Calculated properties

ZnTiLa2As2O2 (P-4m2); SevenNet-l3i5 (machine-learned potential); lowest optical phonon frequency at Γ (imaginary shown as negative): 56.70 cm-1
Mn2B (I4/mcm), external pressure of 2 GPa; SCAN; theoretical band gap E_g: 0.00 eV [experiment: Mn2B (phase not stated) at ambient pressure: band gap = 0 eV (a metal, no gap)]
Ni5Fe (P4/mmm); EAM (force field); elastic modulus C44: 165.2 GPa; ν_VRH: 0.285; polycrystalline longitudinal elastic wave velocity v_l: 6.346 km/s; transverse sound velocity v_t of the polycrystalline aggregate: 3.478 km/s; Debye temperature from elastic wave velocities: 524.1 K
Ru2PtAl3 (P4/mmm), at 20 GPa; rMGGAC; theoretical band gap E_g: 0.00 eV
Al2IrCoBe8 (P-4m2); HSE06; volume per atom: 9.0 Å^3/atom
In2Ag4Ca3 (C2/m); vdW-DF (remark: doubtful: it includes the strain energy of another functional's geometry); ΔH_f: -0.35 eV atom⁻¹
CsMnOsO6 (P-31m); r2SCAN; magnetic moment per atom: 0.23 Bohr magnetons per atom
Ba2SnIn (Cm), -4.5% uniaxial strain along [100], other dimensions held; LDA; electronic DOS in a window of about ±0.2 eV centered on the Fermi energy: 0.717 states/eV per atom; average band velocity magnitude at E_F: 3.466 10⁵ m/s